Computed values

crystal, space group, functional, mean interband ε2 from 800 to 2500 nm
MnF3, Pm-3m, r2SCAN+U, 3.7